{"formula": "Ga3AlPN3", "sg": "Pm, monoclinic", "xc": "LAK", "remark": "doubtful: it includes the strain energy of another functional's geometry", "enthalpy of mixing ΔH_mix from the Pmm2 end members Ga3AlN4 and Ga3AlP4 [meV/atom]": 182.8}